At the DFT-PBE level, cubic intermetallic NbMoCo4 (space group F-43m) (remark: doubtful: it includes the strain energy of another functional's geometry) shows a formation energy of -0.04 eV/atom. According to r²SCAN+SOC, Sn7C (space group Amm2) has a density of states within about 0.2 eV of the Fermi level of 0.232 states/eV per atom. At the PET-MAD-S 1.6 (machine-learned potential) level, monoclinic Ta3VO10 (tantalum vanadium oxide) (space group Pm) shows a volume of 13.4 Å³/atom. At the SevenNet-l3i5 (machine-learned potential) level, cubic VC (vanadium carbide) (space group Fm-3m) (fixed TaC cell) shows a longitudinal speed of sound in a polycrystal of 6.556 km/s, a transverse speed of sound in a polycrystal of 4.309 km/s and an elastic Debye temperature of 627.0 K. According to PBE+D3(BJ), ReMoS2Se2 (space group P3m1) has a density of 7.718 g/cm³, a mean distance to the nearest neighbour of 2.437 Å, a lattice constant a of 3.181 Å, a lattice constant c of 12.38 Å and a mean distance from the Re site to its 6 nearest neighbours of 2.470 Å. According to PET-OMAD-S (machine-learned potential), a sheet of MoW3Se6Te2 (+1% uniaxial strain in its plane, at right angles to a shortest lattice vector) has an energy relative to the unstrained cell of 0.928 meV/atom and a uniaxial stress, positive in tension of 0.992 N/m. According to PBE+D3(BJ), SnMoS4 (space group P-6m2) (remark: doubtful: the cell is unstable against strain in DFT) has an elastic constant C11 of 184.4 GPa, an elastic constant C12 of 57.78 GPa, an elastic constant C13 of 9.19 GPa, an elastic constant C33 of 50.04 GPa and an elastic constant C44 of -13.29 GPa. At the PET-OMat-S+D3(BJ) (machine-learned potential) level, hexagonal ZnIn2S4 (zinc indium sulfide) (space group P6_3mc) shows a lowest optical phonon at the zone centre (negative if imaginary) of 18.76 cm⁻¹. At the DFT-r2SCAN level, a sheet of TiSSe (on the lattice of MoSSe) shows an electron affinity of 5.70 eV. At the rev-vdW-DF2 level, Ge4S2SeTe (space group Pm) (+2% biaxial strain in the (001) plane) shows a lattice constant b of 3.926 Å, a lattice constant c of 10.87 Å, a density of 4.783 g/cm³, a mean distance to the nearest neighbour of 2.501 Å, a shortest distance from Te to its first shell of neighbours of 2.743 Å and a longest distance from Te to its first shell of neighbours of 3.395 Å. At the CHGNet 0.3.0 (machine-learned potential) level, L12 AuAg3 (space group Pm-3m) shows a volume of 18.0 Å³/atom. At the DFT-PBEsol level, t-ZrO2 shows an electron effective mass of 0.76 m_e. According to PET-OMAD-S (machine-learned potential), Cd3ZnS3Se (space group R3m) has a formation energy of -0.65 eV/atom. According to MS2, orthorhombic ScNbP2 (scandium niobium phosphide) (space group Pmc2_1) (remark: doubtful: it includes the strain energy of another functional's geometry) has a formation energy of -0.90 eV/atom. According to DFT-r2SCAN, YC6 (space group Pm-3m) has a density of states within about 0.2 eV of the Fermi level of 0.295 states/eV per atom. According to DFT-PBE, rhombohedral intermetallic AuAgGa6 (space group R-3m) has a density of 7.696 g/cm³, a mean distance to the nearest neighbour of 2.708 Å, a lattice constant a of 4.593 Å, a lattice constant c of 25.62 Å and a mean distance from the Ga site to its 6 nearest neighbours of 2.848 Å.